Task: estimate the r2SCAN+rVV10 result for NH₂-functionalized reconstructed α-cristobalite SiO₂(101) after adsorbing 2.5 HF per square nanometre (1.63 nm² supercell) (remark: the surface is metastable, as it has a lower form).
Answer: shift of the vacuum level from the unmodified surface, relative to the potential deep in the slab 0.87 eV

Q: What does RPBE give for Ru-doped Σ3 (111)[1-10] symmetric tilt grain boundary in bcc W (1 solute atom per 0.70 nm²) (remark: the same calculation in r2SCAN missed its lab check)?
A: The E_seg at the most favorable segregation site, relative to a substitutional site in bulk W (negative if bound) is -1.40 eV.

Q: What does DFT (PBEsol) give for a single W adatom on Pt(111) with a quarter monolayer of I (remark: not checked against measurements; it has partly or wholly broken a bond of the surface; the added element's arrangement is assumed)?
A: The surface migration energy by the hopping mechanism, easiest direction is 0.327 eV.

Task: estimate the r2SCAN+rVV10 result for the reaction HF(g) → F(surface) + 1/2 H2(g) on F/GaAs(110) with 22.2 F atoms nm⁻² adsorbed on the originally clean surface (1.35 nm² supercell) (remark: this method missed its lab check on metals; a rebuilt layer, which a real surface needn't reach).
Answer: mean energy change of the reaction on going from zero to this coverage -0.62 eV

Task: estimate the r2SCAN meta-GGA result for an excess P atom in non-crystalline Ti₃₈B₂₅N₃₇ (inserted into the largest voids, then relaxed, average over sites) (remark: a learned potential made the glass).
Answer: Q_B(P) at the TS of the lowest-E_a hop -0.54 e, Bader volume of P at the saddle point of the lowest-barrier hop 18.4 Å^3, magnetic moment on P at the transition state for the lowest-energy-barrier hop 0 Bohr magnetons and first-neighbor distance of P at the saddle of the hop with the lowest activation energy 1.85 Å

Q: What does r2SCAN+rVV10 on rev-vdW-DF2 geometries give for an ordered monolayer of the phosphonic acid C11H25O4P (R-PO(OH)2 → RPO3H* + ½ H2, R = 11-hydroxyundecyl) on (111) face of bare silver (remark: not checked against measurements; a small difference, which magnifies errors)?
A: The reaction energy per additional molecule as coverage goes from 3.47 to 3.97 nm⁻² (negative if favourable) is -2.9 eV and the reaction energy per additional molecule as coverage goes from 3.97 to 4.63 nm⁻² (negative if favourable) is -2.3 eV.

Q: What does r2SCAN+rVV10 give for a wurtzite-phase ZnO(0001) film with top and bottom RhAl(110) electrodes shorted together (ferroelectric: 8 cation layers, single domain, electrodes: CsCl-type RhAl strained to the ferroelectric, interfaces: abrupt) (remark: not checked against measurements; the electrode is strained by up to 6.0%; carriers spilled into the film in r2SCAN+rVV10, so barriers and fields reflect a pinned band edge, not the interface)?
A: The electric field in the film perpendicular to the interfaces (positive in the polarisation direction) is 6.7 MV/cm.

Q: What does r2SCAN+rVV10 on rescaled r2SCAN geometries give for interstitial S in IrSi (Pnma) (most stable site, S next to 1 Si and 3 Ir, host Si displaced off the lattice sites, S taken from S2 gas) (remark: not checked against measurements)?
A: The solution energy E_sol excluding zero-point energy is 2.18 eV and the ΔE_sol (with r2SCAN ZPE correction) is 2.24 eV.

Q: What does RPBE give for an ordered alloy with Ag on 1 of 16 Ru sites in Ru (P63/mmc) (neutral Ru15Ag cell of symmetry P-6m2, in tension along [0001], other stresses relaxed)?
A: The true tensile stress at 15% strain is 28.3 GPa, the true tensile stress at 17.5% strain is 28.1 GPa and the true tensile stress at 20% strain is 26.9 GPa.

Q: What does RPBE//rev-vdW-DF2 give for the reaction CH3C* → CH3* + C* on Al-terminated D023-ZrAl3(110) (remark: not checked against measurements)?
A: The reaction energy at infinite separation of the adsorbed species is 0.32 eV.

Task: estimate the LAK on r2SCAN geometries result for an O atom (bonded to 1 Ga and 2 Zn; 3.86 Å from the defect) at interstitial H (charge -1; as H on metal; nearest metals Ga at 1.6 Å, In at 1.9 Å, Zn at 2.7 Å, Zn at 3.0 Å and Ga at 3.2 Å) in amorphous In-Ga-Zn oxide (In:Ga:Zn = 2:1:3) (remark: such values missed their lab check; a learned potential made the glass; usually not the lowest form at this charge).
Answer: C_Q (e²qQ/h) of ¹⁷O 3.31 MHz

Task: estimate the optB86b-vdW on r2SCAN geometries result for vacancy-assisted Hf migration in Ta₂N (tantalum nitride) (P-31m, #162) (substitutional on the Ta site, paired with V_Ta) (remark: not checked against measurements; activation energies built on it missed their lab check).
Answer: barrier to migration parallel to the (001) plane 3.58 eV, upper limit on the migration energy for diffusion in all three dimensions 4.24 eV and E_saddle,max (solute hops) − E_min (solute–vacancy pair) 3.49 eV

Task: estimate the r2SCAN+rVV10 result for the reaction Al-O + HF → Al-F + H-O of one molecule with one Al-O bond in a-MgAl₂O₄ (after reaction, 1.74 Å bond chosen as representative, attacked AlO_4 site, leaving O bound to 2 Al and 1 Mg at 94° and 122° to the reacting bond) (remark: a learned potential made the glass; other bonds change too; the molecule falls apart with no barrier; the attacked bond doesn't fully break).
Answer: atoms-in-molecules (AIM) charge on the Al undergoing attack 2.51 e, leaving O Bader charge -1.50 e, Bader charge on the F atom of the molecule -0.90 e and net atomic charge of the transferred H from Bader analysis 0.64 e

Task: estimate the r2SCAN+rVV10//rev-vdW-DF2 result for CH₃CH(CH₂)NH₂(ads) on NiAl(100) with Al termination (remark: the same calculation in rev-vdW-DF2 missed its lab check).
Answer: E_form (ref. CH₄(g), NH₃(g), H₂(g)) 0.42 eV

Q: What does r2SCAN on r2SCAN+rVV10 geometries give for a C atom (bonded to H and 2 C, and to Ti of the surface; one of 2 alike) of intact adsorbed MgCp2 on bare (101) surface of anatase TiO₂ (areal coverage of 0.86 per square nanometer) (remark: partly dissociated, with a bond stretched by over 18%)?
A: The Q_Bader of C (ground state) is -0.22 e, the final-state partial charge on C from Bader analysis, including the charge of the core hole is -1.27 e and the core-hole-induced increase in the adsorbate's Bader electron count (overestimates CT) is 0.25.

Task: estimate the HISS + one-dimensional multiphonon theory with HSE06 coupling result for substitutional F on the O site (F_{O}) in ordered Hf₀.₅Zr₀.₅O₂ (Pc, #7) (O site, 1 Hf + 2 Zr neighbours at a mean 2.11 Å, net moment 1 μB at charge 0 and 0 μB at charge -1) (remark: such values missed their lab check badly, and real capture can be far faster).
Answer: direct non-radiative multiphonon capture cross-section for electrons at 300 K, defect initially in charge state 0 1.1e-18 cm²